Calculated properties

Formula; Space group; Theory; Hardness (Vickers, empirical estimate) [GPa]; Aggregate compressional wave velocity VP [km/s]; Transverse acoustic velocity vT in polycrystalline form [km/s]; Debye temperature derived from elastic moduli [K]; expt.
In₂Ga₂PAs₃; F4̄3m, no. 216; PET-OMAD-S (machine-learned potential); 4.507; 4.373; 2.388; 272.0; -
diamond cubic silicon; Fd3̄m, no. 227; PET-OMat-S (machine-learned potential); 9.032; 8.528; 5.118; 616.7; Knoop hardness 1150 kgf/mm², or 11.28 GPa (cubic, 298 K), longitudinal speed of sound 9101 m/s, transverse speed of sound 5.35 km/s (298 K, isotropic average from elastic moduli), Debye temperature 645 K (single crystal, 280 K)
α-germanium; -; GFN1-xTB (tight binding); 5.024; 4.796; 2.593; 297.2; microindentation hardness 7.644 GPa, longitudinal speed of sound 5.32 km/s, transverse speed of sound 3.207 km/s (cubic, 0 K), Debye temperature 374 K (diamond, 300 K)
SC16 GaAs; Pa-3; DFT (PBEsol); 6.666; 4.690; 2.765; 331.7; "GaAs (F-43m): Knoop hardness 750 kgf/mm² (300 K), longitudinal speed of sound 5.2 km/s (293 K), transverse speed of sound 3.35 km/s (single crystal, 300 K, piezoelectrically active shear mode); GaAs (cubic, F-43m): Debye temperature 344 K"